Simulation summary

InSb (F-43m) at a substitutional N doping level of 9.0×10²⁰ cm⁻³ (Sb-site dopant fraction x = 6.25%), periodic array of neutral dopants, at the undoped r2SCAN+rVV10 lattice, no spin-orbit coupling | LAK on r2SCAN geometries (remark: the same calculation in HSE06 missed its lab check; the doped cell's gap is inverted; the doped cell is a semimetal) | calculated ΔEg on doping (host-like band edges) -0.751 eV
monoclinic β polymorph of Ga₂O₃ (C2/m) with Ga-site V doping (site fraction 4.17%, dopant density 1.6×10²¹/cm³), periodic array of neutral dopants, site beside 6 O, at the undoped r2SCAN lattice, site symmetry m, no spin-orbit coupling | DFT-r2SCAN (remark: not checked against measurements; other states lie between the host-like edges) | calculated ΔEg on doping (host-like band edges) 0.130 eV
Zn-doped BAs (F-43m, 3.12% of B sites substituted, 1.1×10²¹ cm⁻³), without spin-orbit coupling, periodic arrangement of neutral dopant atoms, undoped bulk r2SCAN cell dimensions | HSE06 on r2SCAN geometries (remark: this method missed its lab check) | calculated ΔEg on doping (host-like band edges) -0.204 eV
Zn2SnO4 (P4122) with Zr on 25% of the Sn sites (3.1×10²¹ cm⁻³), periodic array of neutral dopants, at the undoped r2SCAN lattice, no spin-orbit coupling | DFT-r2SCAN (remark: the same calculation in HSE06 missed its lab check) | calculated ΔEg on doping (host-like band edges) 0.341 eV